Formula & Case & Functional & Remark & Result \\
\hline
nitrided Si(001)/SiO2 stack & Si atom (bonded to 3 O at 1.61 to 1.62 Å and 1 N at 1.73 Å; 2.1 Å from the defect's centre; 1.7 Å into the amorphous SiO2 from the interface) at an N dangling bond (backed by two Si) with added F (charge 0; 2.1 Å into the amorphous SiO2 from the interface) in a stack & r²SCAN ΔSCF on HSE06 geometries & atoms' shifts narrowly missed their lab check; one small model of the interface; the frozen core made Si's shifts 12% too large in test molecules & Si 2p core-level shift (CLS) referenced to the same atom in the defect-free cell 0.20 eV \\
nitrided SiO2 film on a 4H-SiC(11-20) substrate & Si atom (bonded to 1 H at 1.75 Å and 4 C at 1.90 to 1.96 Å; bonded to the added H; 5.2 Å into the 4H-SiC from the interface) at interstitial H (charge -1; 3.8 Å into the 4H-SiC from the interface) in a stack & PBEsol ΔSCF on HSE06 geometries & atoms' shifts narrowly missed their lab check; one small model of the interface; the frozen core made Si's shifts 12% too large in test molecules & ΔEB(Si 2p) relative to the mean EB inside the 4H-SiC without the defect -0.54 eV; initial-state part of ΔEB(Si 2p) w.r.t. the mean EB of interior sites in 4H-SiC with the defect absent -0.48 eV; total minus initial-state Si 2p core-level shift, both referenced to the mean line inside defect-free 4H-SiC -0.06 eV \\
SiO2/Si3N4 & Si atom (bonded to 2 O at 1.62 to 1.63 Å, 1 N at 1.72 Å and 1 Si at 2.43 Å; 1.2 Å from the defect's centre; 0.2 Å into the amorphous Si3N4 from the interface) at an O vacancy (charge 0; 0.3 Å into the amorphous Si3N4 from the interface) in a stack & PBEsol ΔSCF on HSE06 geometries & atoms' shifts narrowly missed their lab check; one small model of the interface; the frozen core made Si's shifts 12% too large in test molecules & silicon 2p binding energy minus its average over the interior of the amorphous Si3N4 lacking the defect 0.14 eV; initial-state contribution to the Si 2p core-level shift relative to the mean line position inside defect-free amorphous Si3N4 0.06 eV; screening contribution to the Si 2p binding-energy shift with respect to the average inside the a-Si3N4 without the defect 0.08 eV \\
SiO2 on (001)-oriented Si0.75Ge0.25 strained to match the silicon lattice & Si atom (bonded to 3 Si at 2.34 to 2.44 Å; 2.1 Å from the defect's centre; 4.9 Å into the Si0.75Ge0.25 from the interface) at a Ge vacancy (charge -2; 6.3 Å into the Si0.75Ge0.25 from the interface) in a stack & r²SCAN ΔSCF on HSE06 geometries & atoms' shifts narrowly missed their lab check; one small model of the interface; the alloy is an ordered stand-in; the frozen core made Si's shifts 12% too large in test molecules; not converged with the cell's size & Si 2p core-level shift (CLS) referenced to the same atom in the defect-free cell -1.17 eV \\
SiO2 on the polar faces of GaN & added Si atom (bonded to 3 N at 1.88 to 1.93 Å; 0.6 Å into the GaN from the interface at the Ga face (0001) of GaN) at a Ga dangling bond (backed by three N) with Si in place of the Ga (charge 0; 0.6 Å into the GaN from the interface at the Ga face (0001) of GaN) in a stack & HSE06 ΔSCF & atoms' shifts narrowly missed their lab check; one small model of the interface; the frozen core made Si's shifts 12% too large in test molecules; includes this model's interface dipole & silicon 2p binding energy minus its average over the interior of the amorphous SiO2 lacking the defect -2.50 eV \\